Computed values

Within r2SCAN meta-GGA, Al5NAs2Sb2 (space group Cm) is found to have a minimum first-shell coordination distance d_min of Sb of 2.571 Å and a maximum first-shell Sb–neighbour separation r_max of 2.659 Å.